First-principles data

r²SCAN+rVV10 run on AgIn2SbTe2 [I-4m2], (001) surface (remark: may be polar) finished: surface energy γ = 0.8 J/m²
r²SCAN run on Mo3Co3C [Fd-3m], (100) surface finished: surface energy γ = 3.1 J/m²